DFT results

r2SCAN run on cubic LiGdScAl (space group F4̄3m) finished: cell volume per atom = 22.5 Å3/atom
r2SCAN run on cubic KMgAlF₆ (space group F4̄3m) finished: density = 3.05 g/cm³, formation energy with respect to competing phases = 16 meV/atom, atomization energy per atom = 4.97 eV per atom
r²SCAN+U run on monoclinic Li₃Co₅O₁₀ (space group C2/m) finished: cell volume per atom = 8.9 Å3/atom
r²SCAN+rVV10 run on cubic Ti₃Ni₃Sb₄ (space group I4̄3d) finished: K_0 = 127 GPa
r2SCAN run on rhombohedral LiAlTi₂O₆ (space group R3) finished: density = 3.93 g/cm³, formation energy with respect to competing phases = 25 meV/atom, atomization energy per atom = 6.32 eV per atom
r²SCAN+rVV10 run on rhombohedral Rb₃Sb₇ (space group R3̄) finished: computed electronic band gap = 0.95 eV
r2SCAN run on monoclinic SrLaCuGaO₅ (space group Cm) finished: net spin moment = 0.00 μ_B/atom
r2SCAN run on cubic K₂FeIO₆ (space group Fm3̄m) finished: density = 4.92 g/cm³, formation energy with respect to competing phases = 59 meV/atom, atomization energy per atom = 3.66 eV per atom